First-principles data

| Crystal | Method | Remark | Enthalpy change of the reaction at 298 K [kJ mol⁻¹] |
|---|---|---|---|
| homogeneous gas reaction in which Ta(CH3O)5 and Si2H6 swap ligands to yield TaH(CH3O)4 and CH3OSiH2SiH3 | r2SCAN-D4//ωB97X-D3(BJ) | not checked against measurements | 55.0 |
| gas-phase proton-transfer reaction Ta(NH2)3Cl2 + NH3 → Ta(NH2)4Cl + HCl | CCSD(T)//ωB97X-D3(BJ) | the same calculation in ωB97M-V missed its lab check on transition metals' reaction enthalpies | 65.5 |